Calculated properties

CuAl2 (space group I4/mcm), freestanding 0.8-nm-thick (100)-oriented thin film, atomic layers: 8, termination: Al on both faces, as-cut spacing to next Al layer: 1.09 Å, adsorbate: ordered Cl on top face, coverage: 3.5 atoms/nm², temperature: 300 K, transport direction: [001], projection: atomic spheres by r2SCAN meta-GGA -> relative contribution of atomic layer 6 from the top (copper) to the ballistic conductance 21.7 %, relative contribution of atomic layer 7 from the top (aluminum) to the ballistic conductance 9.5 %, relative contribution of atomic layer 8 from the top (aluminum) to the ballistic conductance 8.5 %
In2O3 (amorphous), In atom (bonded to 5 O; 3.41 Å from the defect) at interstitial H (charge +1; as a hydroxyl; nearest metals In at 2.6 Å, In at 2.6 Å, In at 2.6 Å, In at 2.7 Å and In at 2.8 Å) by HSE06 on r2SCAN geometries (remark: such values missed their lab check, which had only other elements; a learned potential made the glass) -> C_Q (e²qQ/h) of ¹¹⁵In 96 MHz
EI fragmentation channel e⁻ + La(t-C4H9)Cl2 → LaCl2⁺ + t-C4H9 + 2 e⁻ in the gas phase by CCSD(T)//ωB97X-D3(BJ) (remark: not checked against measurements) -> thermodynamic energy threshold E_thr at 0 K 8.53 eV
amorphous Ga-Zn-O with Ga:Zn = 1:5, O atom (bonded to 1 Ga and 2 Zn; 2.17 Å from the defect) at interstitial H (charge -1; as a hydroxyl; nearest metals Ga at 2.3 Å, Zn at 2.6 Å, Zn at 2.7 Å, Ga at 2.7 Å and Ga at 3.4 Å) by LAK on r2SCAN geometries (remark: such values missed their lab check; a learned potential made the glass; metals trap two of the electrons, and in HSE06 such forms are almost never as stable as charge +1) -> ¹⁷O QCC (C_Q) 4.42 MHz
InP (space group P63mc), wurtzite, uniaxial tension along [2-1-10], all other stress components relaxed by r2SCAN meta-GGA -> tensile stress (true) at 1% extension 0.91 GPa, tensile stress (true) at 2.5% extension 2.20 GPa, tensile stress (true) at 5% extension 4.17 GPa, tensile stress (true) at 7.5% extension 5.89 GPa, tensile stress (true) at 10% extension 7.35 GPa, tensile stress (true) at 12.5% extension 8.55 GPa
Si(100)-(2×1) with one OH and one H coadsorbed on each dimer in a non-alternating arrangement along the row, surface O atom (bonded to Si, and to Si of the adsorbate; level with the adsorbate-free surface's top heavy atom) beside the adsorbed product of the step O-H* + SiH2(NEt2)2 → O-SiH2(NEt2)* + HNEt2, coverage 0.85 × 10¹⁴ cm⁻² by r2SCAN on r2SCAN+rVV10 geometries (remark: the surface is metastable, as it has a lower form; the product may have lower forms) -> ground-state partial charge on O from Bader analysis -1.64 e, final-state Bader charge of O, including the core-hole charge -0.95 e
NbAl3 (space group I4/mmm), Ir migration by the vacancy mechanism, on Al's site, paired with a vacancy of Al by r2SCAN meta-GGA (remark: not checked against measurements; activation energies built on it missed their lab check) -> E_m in the (001) plane 1.74 eV, E_m (3D), upper bound 1.90 eV, E_saddle,max (solute hops) − E_min (solute–vacancy pair) 1.74 eV
an Al vacancy near the interface of pseudomorphic Al0.5Ga0.5N on GaN(0001), 4.1 Å into the Al0.5Ga0.5N from interface 1, the Ga face, (0001), of GaN against Al0.5Ga0.5N, at a site bonded to 4 N by HSE06 hybrid DFT (remark: one site in one model; this method missed its lab check) -> optical (vertical) defect level for charge 0 → -1, referenced to the valence band edge of GaN 2.04 eV, E_rel (q: 0 → -1, after the vertical transition) 0.65 eV, optical (vertical) defect level for charge -1 → 0, referenced to the valence band edge of GaN 0.85 eV, E_rel (q: -1 → 0, after the vertical transition) 0.54 eV, ΔQ between the relaxed geometries of charge states 0 and -1 1.9 amu^½ Å